With vdW-DF2, we obtain for Si₂H₆ adsorbed on a bare RuAl(110) slab (coverage 1.00 per nm², reacted: split into 2 × SiH (on Ru) and 4 × H (on Ru), 4 Si-H and 1 Si-Si bonds opened) a shortest bond from adsorbate Si to surface Ru of 2.31 Å. Calculations on Ru(0001) with adsorbed Si₂ with rev-vdW-DF2 (remark: an adsorbate's atoms are at most weakly bonded to each other) yield a shortest Si–Ru bond length between adsorbate and surface of 2.39 Å and a d(Si–Si) in the adsorbate of 2.67 Å.